Calculations on GaTiZrC [No. 6] (1:1 superlattice) with r²SCAN yield an average distance d$_{avg}$ from Zr to the 3 nearest atoms of 2.277 Å and an average distance d$_{avg}$ from Ti to the 3 nearest atoms of 2.146 Å.